Computed values

amorphous SiO2 of ordinary density, built by bond switching, one Kr atom; PBE0-D3(BJ) on r2SCAN+rVV10 geometries (remark: not checked against measurements; the glass is a bond-switching model); solution energy at the lowest site (from the free gas, negative if bound, median over 5 cells): -0.28 eV